DFT results

Compound; System; Theory; Summed spin population Σρ(C) [electrons]; Summed spin population Σρ(O) [electrons]; Summed spin population Σρ(Sc) [electrons]; Summed spin population Σρ(Si) [electrons]
4H-SiC; pair made of an O substitutional on C and a Sc substitutional on Si (OC–ScSi), 4H, charge state 0, S = 1/2, hexagonal C and quasi-cubic Si sites, approximately C1 symmetry; PBEsol on HSE06 geometries; 0.23; 0.10; 0.09; 0.59